DFT results

1. Hg₂ZnSeTe₂ [P3m1, no. 156], external pressure of 6 GPa: PBEsol+D3(BJ) V/N 26.6 Å3/atom